First-principles data

Compound, Symmetry, measured, Theory, Result
AsCsMoO6, Ima2, -, "r2SCAN with independent particles and HSE06's gap, at long wavelengths", static birefringence Δn (IPA) 0.081; index of refraction n(λ → ∞) at the independent-particle level 2.19
LaO2Rb, R-3m, -, HSE, theoretical band gap 4.85 eV
SiO2, C2/m, "SiO2 (phase not stated): formation enthalpy = -217.5 kcal/mol, or -3.144 eV/atom (298 K, rotating bomb calorimetry)", r²SCAN, formation energy per atom -3.00 eV per atom
I5KO13, P1, -, r2SCAN+rVV10, mass density 4.85 g cm⁻³; cohesive energy (E_coh) 2.85 eV per atom